First-principles data

compound, symmetry, case, method, average distance between the defect P atom and 4 neighboring O atoms [Å]
quartz (SiO₂), "P3₂21, no. 154", "substitutional P impurity at the Si site adjacent to a substitutional Zr impurity at the Si site, charge state +1, C1 symmetry", HSE06 at r²SCAN's lattice, 1.527